First-principles data

crystal  symmetry  theory  result  experiment
LiGaTi2O6  P1  r²SCAN  crystallographic density Dx 4.21 g/cc; atomization energy per atom 5.87 eV/atom  -
chalcopyrite CuGaTe2  I-42d  r2SCAN+rVV10  crystallographic density Dx 6.00 g/cc; energy relative to competing phases -33 meV/atom; atomization energy per atom 3.36 eV/atom  density 5.99 g/cm³ (chalcopyrite), cohesive energy 3.239 eV per atom (heat of atomization)
tetragonal Zn2AsI  No. 122  r²SCAN  crystallographic density Dx 5.06 g/cc; energy relative to competing phases -3 meV/atom; atomization energy per atom 2.18 eV/atom  -
cubic intermetallic HfAuSn  No. 216  r²SCAN  crystallographic density Dx 12.15 g/cc; energy relative to competing phases 182 meV/atom; atomization energy per atom 4.62 eV/atom; Fermi-level density of states 0.62 per eV per atom  -
tetragonal Cs2SnH2F4  No. 139  r2SCAN+rVV10  crystallographic density Dx 4.22 g/cc; energy relative to competing phases 58 meV/atom; atomization energy per atom 3.58 eV/atom  -
cubic Sr4SiAs4  No. 218  r2SCAN+rVV10  crystallographic density Dx 4.39 g/cc; energy relative to competing phases -51 meV/atom; atomization energy per atom 4.00 eV/atom  -
hexagonal Be3Ti4N6 (beryllium titanium nitride)  No. 187  r²SCAN  crystallographic density Dx 4.53 g/cc; atomization energy per atom 6.13 eV/atom; Fermi-level density of states 0.241 per eV per atom  -
orthorhombic CuHg2GaTe4 (copper mercury gallium telluride)  No. 31  r2SCAN+rVV10  crystallographic density Dx 7.09 g/cc; energy relative to competing phases 15 meV/atom; atomization energy per atom 2.56 eV/atom  -
orthorhombic Rb4Ba3Bi(CO3)4SeF3  No. 25  rev-vdW-DF2  crystallographic density Dx 4.10 g/cc; energy relative to competing phases 49 meV/atom  -
monoclinic Hf5VC6 (hafnium vanadium carbide)  No. 12  r²SCAN  crystallographic density Dx 11.81 g/cc; energy relative to competing phases 82 meV/atom; atomization energy per atom 7.77 eV/atom; Fermi-level density of states 0.23 per eV per atom  -
Mg6Se5S  C2/m  r²SCAN  crystallographic density Dx 3.98 g/cc; energy relative to competing phases 18 meV/atom; atomization energy per atom 3.65 eV/atom  -
tetragonal intermetallic SrRhGa2Al4  No. 123  GGA-PBEsol  crystallographic density Dx 4.85 g/cc; Fermi-level density of states 0.30 per eV per atom  -
cubic In7SnO12 (indium tin oxide)  No. 205  r²SCAN  crystallographic density Dx 6.98 g/cc; energy relative to competing phases 21 meV/atom; atomization energy per atom 4.52 eV/atom; Fermi-level density of states 0.05 per eV per atom  -
orthorhombic NaAlSbAs3  No. 62  r2SCAN+rVV10  crystallographic density Dx 4.47 g/cc; energy relative to competing phases 16 meV/atom; atomization energy per atom 3.18 eV/atom  -
tetragonal intermetallic Ir2Ga3  No. 116  r²SCAN  crystallographic density Dx 12.70 g/cc; energy relative to competing phases 85 meV/atom; atomization energy per atom 4.97 eV/atom; Fermi-level density of states 0.46 per eV per atom  -
hexagonal Sc2MoC2N  No. 194  r²SCAN  crystallographic density Dx 5.56 g/cc; energy relative to competing phases 14 meV/atom; atomization energy per atom 6.64 eV/atom; Fermi-level density of states 0.58 per eV per atom  -
monoclinic MgSi2O5  No. 13  r²SCAN  crystallographic density Dx 2.31 g/cc; energy relative to competing phases 46 meV/atom; atomization energy per atom 6.16 eV/atom  -
rhombohedral CuAl4O8H3  No. 166  r²SCAN  crystallographic density Dx 3.83 g/cc; energy relative to competing phases 26 meV/atom; atomization energy per atom 5.42 eV/atom  -
tetragonal beryllium tungstate (BeWO4)  No. 141  r²SCAN  crystallographic density Dx 7.91 g/cc; energy relative to competing phases 97 meV/atom; atomization energy per atom 6.29 eV/atom  -
monoclinic Tl2GeS4  No. 14  r2SCAN+rVV10  crystallographic density Dx 5.42 g/cc; energy relative to competing phases 29 meV/atom; atomization energy per atom 3.41 eV/atom  -
TaSe5  Cmcm  r2SCAN+rVV10  crystallographic density Dx 6.42 g/cc; energy relative to competing phases 74 meV/atom; atomization energy per atom 4.08 eV/atom; Fermi-level density of states 0.24 per eV per atom  -
HoBeB4  Cmmm  r²SCAN  crystallographic density Dx 6.44 g/cc; energy relative to competing phases 55 meV/atom; Fermi-level density of states 0.11 per eV per atom  -
tetragonal Ti4NbN4 (titanium niobium nitride)  No. 87  r²SCAN  crystallographic density Dx 5.89 g/cc; energy relative to competing phases 31 meV/atom; atomization energy per atom 6.63 eV/atom; Fermi-level density of states 0.43 per eV per atom  -
tetragonal Ag3AuIn2Ga2Te8  No. 81  r2SCAN+rVV10  crystallographic density Dx 6.27 g/cc; energy relative to competing phases 15 meV/atom; atomization energy per atom 3.08 eV/atom  -
TaMoCN  P3m1  r²SCAN  crystallographic density Dx 11.85 g/cc; energy relative to competing phases 81 meV/atom; atomization energy per atom 7.18 eV/atom; Fermi-level density of states 0.11 per eV per atom  -
monoclinic Rb2PbO3 (rubidium lead oxide)  No. 12  r²SCAN  crystallographic density Dx 6.53 g/cc; energy relative to competing phases 51 meV/atom; atomization energy per atom 3.42 eV/atom  Rb2PbO3 (Pnma): density 5.69 g/cm³ (directly measured, not X-ray density)
MgHfAgB3  P-3m1  r²SCAN  crystallographic density Dx 7.89 g/cc; energy relative to competing phases 50 meV/atom; atomization energy per atom 5.50 eV/atom; Fermi-level density of states 0.14 per eV per atom  -
orthorhombic La2BiTe3 (lanthanum bismuth telluride)  No. 49  r2SCAN+rVV10  crystallographic density Dx 7.46 g/cc; energy relative to competing phases 21 meV/atom; atomization energy per atom 4.61 eV/atom; Fermi-level density of states 0.14 per eV per atom  -
SrSe3  P-421m  r2SCAN+rVV10  crystallographic density Dx 5.26 g/cc; energy relative to competing phases 32 meV/atom; atomization energy per atom 3.67 eV/atom  -
cubic intermetallic ZrPdSn  No. 216  r²SCAN  crystallographic density Dx 8.18 g/cc; energy relative to competing phases -164 meV/atom; atomization energy per atom 5.21 eV/atom  density 8.32 g/cm³ (AgAsMg type, powder, X-ray density)
tetragonal CaLaCu2O4 (calcium lanthanum copper oxide)  No. 139  r²SCAN  crystallographic density Dx 6.07 g/cc; energy relative to competing phases 75 meV/atom; atomization energy per atom 5.33 eV/atom; Fermi-level density of states 0.14 per eV per atom  -
orthorhombic LaDyTi2O5S2  No. 65  r²SCAN  crystallographic density Dx 5.27 g/cc; energy relative to competing phases 12 meV/atom  -